Computed values

Nb$_{2}$Mn$_{4}$FeB$_{2}$ [Pmmn] was studied in r2SCAN meta-GGA, where its formation energy equals -0.33 eV per atom.